Calculated properties

- Pt₄BaSe₆ (No. 12): HSE06 hybrid DFT theoretical direct gap E_g^dir 1.47 eV
- FeBi₂O₂F₄ (No. 64): r2SCAN+U maximum local magnetic moment 3.40 μB, spontaneous magnetization 0.00 T, energy by which FM order is favored over the best competing order -25 meV per magnetic atom